Q: What does TM give for RhPd intermetallic in I4$_1$/amd, No. 141 (+1% [001] uniaxial strain)?
A: The volume is 14.2 Å^3/atom.